MoO2I* dissociation to MoOI* + O* at the (110) surface of molybdenum | RPBE//rev-vdW-DF2 (remark: a bond is so stretched that an adsorbate may be little more than its pieces; the saddle has no imaginary mode on a rigid slab; an earlier saddle may be higher) | ETS − EIS, with the adsorbed reactant as initial state: 0.19 eV
reaction Ru(dmpd)* → Ru(CH3C(CH)CHC(CH2)CH3)* + H* on Ru(0001), dmpd: 2,4-dimethylpentadienyl | optB88-vdW//rev-vdW-DF2 (remark: the same calculation in rev-vdW-DF2 missed its lab check) | ETS − EIS, with the adsorbed reactant as initial state: 0.48 eV